Calculations on amorphous S-As (39 at.% As, balance S) with r2SCAN+rVV10 (remark: a learned potential made the glass) yield a harmonic heat capacity (500 K) of 0.492 J/(g K) and a harmonic heat capacity (600 K) of 0.498 J/(g K).
Calculations on amorphous SiBaAlON (28.4 at.% Si, 5.2 at.% Ba, 3.7 at.% Al, 52.6 at.% O and 10 at.% N) with r2SCAN+rVV10 (remark: a learned potential made the glass) yield a harmonic heat capacity (500 K) of 0.770 J/(g K) and a harmonic heat capacity (600 K) of 0.818 J/(g K).
Calculations on amorphous Mo-Nb (36 at.% Nb, balance Mo) with r²SCAN (remark: a learned potential made the glass) yield a harmonic heat capacity (500 K) of 0.258 J/(g K) and a harmonic heat capacity (600 K) of 0.259 J/(g K).
With r2SCAN+rVV10, we obtain for amorphous SiAlON (31.4 at.% Si, 8.9 at.% Al, 26.9 at.% O and 32.8 at.% N) (remark: a learned potential made the glass) a harmonic heat capacity (100 K) of 0.194 J/(g K), a harmonic heat capacity (150 K) of 0.351 J/(g K), a harmonic heat capacity (200 K) of 0.492 J/(g K), a harmonic heat capacity (250 K) of 0.614 J/(g K), a harmonic heat capacity (300 K) of 0.716 J/(g K) and a harmonic heat capacity (400 K) of 0.869 J/(g K).
Calculations on amorphous aluminum yttrium potassium oxide (Al₀.₇₇Y₀.₁₂K₀.₁₁O₁.₃₉) with r2SCAN+rVV10 (remark: a learned potential made the glass) yield a harmonic heat capacity (100 K) of 0.244 J/(g K), a harmonic heat capacity (150 K) of 0.392 J/(g K), a harmonic heat capacity (200 K) of 0.517 J/(g K), a harmonic heat capacity (250 K) of 0.618 J/(g K), a harmonic heat capacity (300 K) of 0.698 J/(g K) and a harmonic heat capacity (400 K) of 0.807 J/(g K).
Calculations on amorphous Co-Ti-B (15 at.% Ti and 14 at.% B, balance Co) with r²SCAN (remark: a learned potential made the glass) yield a harmonic heat capacity (500 K) of 0.470 J/(g K) and a harmonic heat capacity (600 K) of 0.477 J/(g K).
With r2SCAN+rVV10, we obtain for amorphous niobium tungsten titanium silicon oxide (W/(Nb+W+Ti+Si) = 0.22, Ti/(Nb+W+Ti+Si) = 0.2, Si/(Nb+W+Ti+Si) = 0.07) (remark: a learned potential made the glass) a harmonic heat capacity (100 K) of 0.189 J/(g K), a harmonic heat capacity (150 K) of 0.282 J/(g K), a harmonic heat capacity (200 K) of 0.354 J/(g K), a harmonic heat capacity (250 K) of 0.408 J/(g K), a harmonic heat capacity (300 K) of 0.450 J/(g K) and a harmonic heat capacity (400 K) of 0.506 J/(g K).
Calculations on amorphous WSiN (atomic ratio W:Si:N = 50:20:30) with r²SCAN (remark: a learned potential made the glass) yield a harmonic heat capacity (100 K) of 0.105 J/(g K), a harmonic heat capacity (150 K) of 0.141 J/(g K), a harmonic heat capacity (200 K) of 0.167 J/(g K), a harmonic heat capacity (250 K) of 0.185 J/(g K), a harmonic heat capacity (300 K) of 0.198 J/(g K) and a harmonic heat capacity (400 K) of 0.215 J/(g K).
With r2SCAN+rVV10, we obtain for amorphous Se-In-Te-As (14 at.% In, 9 at.% Te and 5 at.% As, balance Se) (remark: a learned potential made the glass) a harmonic heat capacity (100 K) of 0.212 J/(g K), a harmonic heat capacity (150 K) of 0.245 J/(g K), a harmonic heat capacity (200 K) of 0.260 J/(g K), a harmonic heat capacity (250 K) of 0.268 J/(g K), a harmonic heat capacity (300 K) of 0.272 J/(g K) and a harmonic heat capacity (400 K) of 0.277 J/(g K).
Calculations on amorphous ITO (Sn:In = 60:40) with r2SCAN+rVV10 (remark: a learned potential made the glass) yield a harmonic heat capacity (100 K) of 0.158 J/(g K), a harmonic heat capacity (150 K) of 0.233 J/(g K), a harmonic heat capacity (200 K) of 0.292 J/(g K), a harmonic heat capacity (250 K) of 0.335 J/(g K), a harmonic heat capacity (300 K) of 0.367 J/(g K) and a harmonic heat capacity (400 K) of 0.407 J/(g K).
Calculations on amorphous indium gallium silicon oxide (In₀.₈₈Ga₀.₀₆Si₀.₀₆O₁.₅₃) with r2SCAN+rVV10 (remark: a learned potential made the glass) yield a harmonic heat capacity (100 K) of 0.170 J/(g K), a harmonic heat capacity (150 K) of 0.245 J/(g K), a harmonic heat capacity (200 K) of 0.302 J/(g K), a harmonic heat capacity (250 K) of 0.344 J/(g K), a harmonic heat capacity (300 K) of 0.374 J/(g K) and a harmonic heat capacity (400 K) of 0.412 J/(g K).
With r2SCAN+rVV10, we obtain for amorphous C:H (33.3 at.% H, 1.8 g/cm3) (remark: a learned potential made the glass) a harmonic heat capacity (100 K) of 0.215 J/(g K), a harmonic heat capacity (150 K) of 0.385 J/(g K), a harmonic heat capacity (200 K) of 0.567 J/(g K), a harmonic heat capacity (250 K) of 0.754 J/(g K), a harmonic heat capacity (300 K) of 0.942 J/(g K) and a harmonic heat capacity (400 K) of 1.29 J/(g K).
With r2SCAN+rVV10, we obtain for amorphous Sb-Se-Si-Te (28 at.% Se, 19 at.% Si and 10 at.% Te, balance Sb) (remark: a learned potential made the glass) a harmonic heat capacity (500 K) of 0.263 J/(g K) and a harmonic heat capacity (600 K) of 0.265 J/(g K).
Calculations on amorphous Fe-B-Hf-Zr (20 at.% B, 13 at.% Hf and 10 at.% Zr, balance Fe) with r²SCAN (remark: a learned potential made the glass) yield a harmonic heat capacity (100 K) of 0.188 J/(g K), a harmonic heat capacity (150 K) of 0.252 J/(g K), a harmonic heat capacity (200 K) of 0.289 J/(g K), a harmonic heat capacity (250 K) of 0.313 J/(g K), a harmonic heat capacity (300 K) of 0.328 J/(g K) and a harmonic heat capacity (400 K) of 0.346 J/(g K).
Calculations on amorphous As-Se-In (35 at.% Se and 17 at.% In, balance As) with r2SCAN+rVV10 (remark: a learned potential made the glass) yield a harmonic heat capacity (500 K) of 0.295 J/(g K) and a harmonic heat capacity (600 K) of 0.297 J/(g K).
Calculations on amorphous tin gallium oxide (Sn₀.₈Ga₀.₂O₁.₉) with r2SCAN+rVV10 (remark: a learned potential made the glass) yield a harmonic heat capacity (100 K) of 0.159 J/(g K), a harmonic heat capacity (150 K) of 0.240 J/(g K), a harmonic heat capacity (200 K) of 0.304 J/(g K), a harmonic heat capacity (250 K) of 0.353 J/(g K), a harmonic heat capacity (300 K) of 0.389 J/(g K) and a harmonic heat capacity (400 K) of 0.435 J/(g K).